DFT results

Q: What does HSE06 on r²SCAN geometries give for an In atom (neighbours O at 2.05, 2.11, 2.13, 2.22 and 2.24 Å; nearest metal Zn at 3.06 Å; 4.64 Å from the defect) at an O vacancy with one H 2.7 Å away (charge 0; as H on metal; the missing O was bonded to 1 In and 3 Zn; the metals nearest to the vacant site are Zn at 1.8 Å, Zn at 1.9 Å, Zn at 1.9 Å, In at 2.6 Å and In at 2.9 Å) in amorphous In-Zn oxide (In:Zn = 1:2) (remark: a learned potential made the glass; it may ionize in a larger cell; this form is never the stable one in HSE06)?
A: The net s spin on the atom (in its PAW sphere) is 0.004 electrons, the net p spin on the atom (in its PAW sphere) is 0.000 electrons and the net d spin on the atom (in its PAW sphere) is 0.000 electrons.

Q: What does PBEsol on HSE06 geometries give for the $\mathrm{Co_{Ti}}$ defect in tetragonal SrTiO$_3$ (charge -2, spin 3/2, about Ci symmetry, nucleus: Ti with 6 O at 1.81 to 2.05 Å, 3.86 Å from the atom with the most spin, mean of 4 alike) (remark: hardly checked against measurements for such a metal; some of the distortion may be the host's own)?
A: The isotropic ⁴⁷Ti hyperfine coupling a is -1.91 MHz and the axial ⁴⁷Ti hyperfine coupling b (A∥ = a + 2b) is -0.30 MHz.